DFT results

Within r²SCAN, cleavage through a sheet of Ca on Rh sites in the (111) plane of cubic Rh (Fm-3m, #225) (4.0 Ca per nm² or 1 per 4 primitive cells of the plane, neutral cell, cut between atomic planes 2.19 Å apart) (remark: not checked against measurements; r2SCAN probably overstates the clean faces' magnetism) is found to have a change in the rigid work of separation per Ca atom (from the pure crystal's) of -0.81 eV, a peak traction (in rigid separation) of 28.7 GPa and a relative change in the peak traction (from the pure crystal's) of -16.8 %.